When an atomically thin sheet of MoS2 is calculated with SevenNet-0+D3(BJ) (machine-learned potential), the formation energy is -0.95 eV per atom.
When Zr2Ti2NbWN6 (space group P3m1, no. 156) (1 + 1 superlattice) is calculated with DFT (PBEsol), the formation energy is -1.47 eV per atom.